Calculated properties

PdAgAu in Imm2
functional: DFT-r2SCAN
magnetic moment: 0.00 μB per atom

BaNiGe (100) in Pnma, NSP calculation
functional: DFT-r2SCAN
work function: 3.34 eV

Ca2AlAsO6 in Fm-3m
functional: r2SCAN+rVV10
formation energy: -2.77 eV per atom

GdNiAl4 in Cmcm
functional: DFT-r2SCAN
formation energy: -0.57 eV per atom